First-principles data

crystal, space group, case, theory, remark, result
GaAlSb2, R3m, "(11-20) surface, 6.5 Å film", revPBE+D3(BJ), -, E_vac − EF 4.5 eV
Li2PtSb, F-43m, "(110) facet, 9.0 Å thick", DFT (PBE), -, E_vac − EF 4.0 eV
Li2ClF, P4/mmm, "(110) surface, 11.8 Å film", DFT (PBEsol), "doubtful: the cells may differ in a second way, such as a distortion that only some of them made, so their differences needn't come from the stated change", calculated E_gap 6.3 eV
InN (indium nitride), -, "C-for-N substitution, doped with 25% carbon", HSEsol, doubtful, M_tot per cell 0.003 μB; largest on-site spin moment 0.000 μB
Ga2AlNAs2, Pm, "neutral Al self-interstitial, relative to the pure elements, supercell of 24 atoms", PET-OMat-S (machine-learned potential), -, defect formation energy 1.4 eV
MgZn4S4Se, R3m, "(11-20) facet, 3.9 Å thick", PET-MAD-S 1.6 (machine-learned potential), -, specific surface energy 0.4 J m⁻²
Zr3SnS8, P-3m1, -, r²SCAN+rVV10, -, heat of formation -1.5 eV/atom
ScAl, R-3m, -, DFT (PBEsol), -, V/N 19 Å^3/atom
NbW3S8, Pm, -, r²SCAN+D3(BJ), -, D_calc 6.729 g/cm3; ⟨dNN⟩ 2.417 Å; unit cell dimension a 5.759 Å; unit-cell parameter b 3.251 Å; unit cell dimension c 11.94 Å; β angle of the conventional unit cell 95.74 degrees
SiGe7, Cm, -, r2SCAN meta-GGA, -, average distance from Si to its 4 nearest neighbors 2.416 Å; average distance from Ge to its 4 nearest neighbors 2.445 Å
Ni2GeSi, Pmc21, "(010) facet, 17.2 Å thick", DFT (PBE), -, specific surface energy 1.9 J m⁻²
TaTi3Si4, Pmmm, "neutral Ti-site vacancy (site 1 of 3), 32-atom supercell", DFT (PBE), -, mean outward relaxation of the nearest neighbours around the defect -0.086 Å; maximum host-atom displacement 0.156 Å